CaLa5N6 (space group C2/m) by HSE06 -> computed band-gap energy 0.00 eV
PtCuGa (space group C2/m) by r²SCAN -> ρ × λ (worst axis) 13.4 ×10⁻¹⁶ Ω m²
Pd₆AuZn (space group C2/m) by r²SCAN -> distance between the nearest palladium and zinc atoms 2.69 angstrom, smallest palladium–palladium separation d_min 2.70 angstrom, distance between the nearest palladium and gold atoms 2.80 angstrom
Ti₅Mn₇ (space group P-3m1) by r²SCAN -> 3d-projected local density of states at the Fermi level per eV per titanium atom 0.54, 3d-projected local density of states at the Fermi level per eV per manganese atom 0.57